Crystal  System  Method  Remark  0/-1 CTL relative to the Si₀.₅Ge₀.₅ VBM [eV]
a Si vacancy near the interface of pseudomorphic Si0.5Ge0.5 on Si(001)  0.7 Å into the Si from interface 1, at a site bonded to 1 Ge + 3 Si  HISS  one site in one model; one charge is only metastable; the defect moves or rebonds away from this site; a nearby site is lower; a lower state of another sort isn't counted; the same calculation in HSE06 missed its lab check  -0.12